DFT results

crystal & case & theory & remark & result \\
\hline
surface of dried amorphous SiO$_2$, with exposed Si atoms under strain and 1.4 free OH per square nanometre & C atom (bonded to 3 H and Si; one of 3 alike) of intact adsorbed trimethyl(pyrrolidino)silane, at a coverage of 0.69/nm² & r2SCAN ΔSCF on r2SCAN+rVV10 geometries & its lab check passed, but had no case like this; one small patch, and a learned potential made the glass; the surface is metastable, as it has a lower form & C 1s core-level binding energy (CLBE, from the surface's pre-adsorption vacuum level, aligned to one measured peak) 290.40 eV \\
clean (110)-oriented RuAl surface & C atom (bonded to H and 2 C, and to Ru and Al of the surface; one of 2 alike) of intact adsorbed (benzene)(1,3-cyclohexadiene)ruthenium, at a coverage of 1.00/nm² & PBEsol ΔSCF on r2SCAN+rVV10 geometries & its lab check passed, but had no case like this; partly dissociated, with a bond stretched by over 18%; at best metastable, as a reacted form is lower & binding energy of the C 1s photoemission line (zero at the Fermi level, calibrated using one measured line) 284.50 eV \\